AgMg₂Sc (space group P4/mmm) by SCAN (remark: doubtful: it includes the strain energy of another functional's geometry) => energy relative to the composition-weighted average of MgSc and MgAg in their Pm-3m forms 0.503 meV atom⁻¹